Calculated properties

PBE0-D3(BJ)//ωB97X-D3(BJ) predicts that e + TiF4(C2H4) → F + TiF3(C2H4)+ + 2e (dissociative ionization, gas phase) (remark: not checked against measurements) has a thermochemical threshold energy at 0 K of 12.94 eV. PBE0-D3(BJ)//ωB97X-D3(BJ) gives the gas-phase dissociative electron attachment e⁻ + GeCl3(OiPr) → GeCl3 + OiPr⁻ (remark: not checked against measurements) a thermochemical threshold energy at 0 K of 1.88 eV. r2SCAN-D4//ωB97X-D3(BJ) predicts that the gas-phase ion-pair formation e⁻ + CH2BrI → CH2Br⁺ + I⁻ + e⁻ (remark: not checked against measurements) has a thermochemical threshold energy at 0 K of 7.77 eV. PBE0-D3(BJ)//ωB97X-D3(BJ) gives Br⁻ formation from gaseous SiOClBr by electron-induced ion-pair dissociation, leaving SiOCl⁺ (remark: not checked against measurements) a thermochemical threshold energy at 0 K of 9.74 eV. ωB97M-V//ωB97X-D3(BJ) gives the gas-phase dissociative ionization e⁻ + AlMe2(NMe3) → AlMe2 + NMe3⁺ + 2 e⁻ (remark: not checked against measurements) a thermochemical threshold energy at 0 K of 8.68 eV. PBE0-D3(BJ)//ωB97X-D3(BJ) predicts that e + ScBr2(NH2) → Br + ScBr(NH2)+ + 2e (dissociative ionization, gas phase) (remark: not checked against measurements) has a thermochemical threshold energy at 0 K of 11.01 eV. B2GP-PLYP-D3(BJ)//ωB97X-D3(BJ) gives the gas-phase dissociative ionization e⁻ + ZnCl2(SMe2) → ZnCl2 + Me2S⁺ + 2 e⁻ (remark: not checked against measurements) a thermochemical threshold energy at 0 K of 9.33 eV. ωB97M-V//ωB97X-D3(BJ) predicts that the gas-phase dissociative ionization e⁻ + NMe2 → NMe + CH3⁺ + 2 e⁻ (parent molecule: dimethylaminyl radical) (remark: not checked against measurements) has a thermochemical threshold energy at 0 K of 12.82 eV. PBE0-D3(BJ)//ωB97X-D3(BJ) predicts that the gas-phase dissociative electron attachment e⁻ + CoBr(CO) → CoBr⁻ + CO (remark: not checked against measurements; a ground state's spin is unsure) has a thermochemical threshold energy at 0 K of 0.42 eV. PBE0-D3(BJ)//ωB97X-D3(BJ) gives the electron-capture-induced dissociation of vapor-phase V(OH) into OH and V⁻ (remark: not checked against measurements) a thermochemical threshold energy at 0 K of 3.92 eV. PBE0-D3(BJ)//ωB97X-D3(BJ) predicts that the gas-phase dissociative ionization e⁻ + ZrCl4(NHMe2) → ZrCl3(NHMe2) + Cl⁺ + 2 e⁻ (remark: not checked against measurements) has a thermochemical threshold energy at 0 K of 17.64 eV. CCSD(T)//ωB97X-D3(BJ) predicts that the gas-phase ion-pair dissociation e⁻ + CH2FCHF → CH2FCH⁺ (rearranged) + F⁻ + e⁻ (parent molecule: 1,2-difluoroethyl radical) (remark: not checked against measurements) has a thermochemical threshold energy at 0 K of 8.84 eV.